Computed values

Y adatom on free-standing graphene with a 21.8° tilt grain boundary of pentagon-heptagon pairs by rev-vdW-DF2 on r²SCAN+rVV10 geometries (remark: the same calculation in r2SCAN+rVV10 missed its lab check) -> binding energy (at its deepest site, against the free atom, positive if bound) 2.79 eV, energy relative to the free atom (at the transition state for passing through) 3.73 eV, energy relative to an adatom on the pristine sheet (at its deepest site) -1.10 eV, energy relative to an adatom on the pristine sheet (at the transition state for passing through) 5.43 eV
Cu (space group Fm-3m), Al-Ru pair (Al on Cu's site and Ru on Cu's site), 108-site supercell, 3.55 Å apart, on lattice sites 3.57 Å apart, sharing 4 host neighbours by PBEsol on rescaled r²SCAN geometries (remark: the same calculation in r2SCAN missed its lab check on indium's pairs in Cu and Ag) -> binding energy (positive if they attract) 0.026 eV
Ta single atom on suspended monolayer h-BN containing a four-atom vacancy cluster (B + 3 nearest neighbours) by r²SCAN+rVV10 (remark: this method missed its lab check) -> binding energy (at its deepest site, against the free atom, positive if bound) 4.12 eV, energy relative to the free atom (at the transition state for passing through) -4.11 eV, energy relative to bulk Ta (at its deepest site) 4.18 eV, energy relative to bulk Ta (at the transition state for passing through) 4.20 eV, energy relative to an adatom on the pristine sheet (at its deepest site) -3.32 eV, energy relative to an adatom on the pristine sheet (at the transition state for passing through) -3.31 eV
single K atom on unsupported graphene with a 5-7-7-5 Stone-Wales defect by RPBE on r²SCAN+rVV10 geometries (remark: the same calculation in r2SCAN+rVV10 missed its lab check) -> binding energy (at its deepest site, against the free atom, positive if bound) 1.32 eV, energy relative to the free atom (at the transition state for passing through) 10.63 eV, energy relative to an adatom on the pristine sheet (at its deepest site) -0.43 eV, energy relative to an adatom on the pristine sheet (at the transition state for passing through) 11.51 eV
Cu single atom on pristine 1T-phase HfSe2 monolayer, free-standing by RPBE on r²SCAN+rVV10 geometries (remark: the same calculation in r2SCAN+rVV10 missed its lab check) -> binding energy (at its deepest site, against the free atom, positive if bound) 1.99 eV
single Au atom on freestanding monolayer 1H-TaS2 with a V_Ta defect by r²SCAN+rVV10 on rev-vdW-DF2 geometries (remark: this method missed its lab check; noisy, as this method makes the sheet falsely magnetic) -> binding energy (at its deepest site, against the free atom, positive if bound) 5.17 eV, energy relative to the free atom (at the transition state for passing through) -3.62 eV, energy relative to an adatom on the pristine sheet (at its deepest site) -3.47 eV, energy relative to an adatom on the pristine sheet (at the transition state for passing through) -1.92 eV
one Zr atom on suspended single-layer 1H-MoSe2 with two vertically aligned Se vacancies, one per face by RPBE on r²SCAN+rVV10 geometries (remark: the same calculation in r2SCAN+rVV10 missed its lab check) -> binding energy (at its deepest site, against the free atom, positive if bound) 5.38 eV, energy relative to the free atom (at the transition state for passing through) -2.93 eV, energy relative to an adatom on the pristine sheet (at its deepest site) -3.49 eV, energy relative to an adatom on the pristine sheet (at the transition state for passing through) -1.04 eV
one Cs atom on free-standing monolayer h-BN with a single B vacancy by HSE06+rVV10 on r²SCAN+rVV10 geometries (remark: the same calculation in r2SCAN+rVV10 missed its lab check) -> binding energy (at its deepest site, against the free atom, positive if bound) 4.27 eV, energy relative to the free atom (at the transition state for passing through) 3.98 eV, energy relative to an adatom on the pristine sheet (at its deepest site) -3.99 eV, energy relative to an adatom on the pristine sheet (at the transition state for passing through) 4.26 eV